compound; system; functional; remark; result
otherwise clean Si(001)-2×1, with its top three layers of Ge; reaction H* + H* → H2(g) (recombinative desorption) at the two atoms of one dimer (Ge-H and Ge-H), cell cross-section 2.36 nm² parallel to the surface; RPBE//r2SCAN+rVV10; "not checked against measurements; other bonds change too; the surface rearranged as it relaxed"; "reaction energy (to the separated products) 0.64 eV; reaction energy (to the adsorbed products, before desorption) 0.68 eV; desorption energy of the gaseous product -0.04 eV"
*TiCl₄ + *AlCl₃ → *AlCl₄ + *TiCl₃ on Al-terminated Al₃Ti(110); -; r2SCAN+rVV10//rev-vdW-DF2; "this method puts whole depositions too far uphill; may include the slab's own magnetism"; reaction energy (each species adsorbed separately) 0.67 eV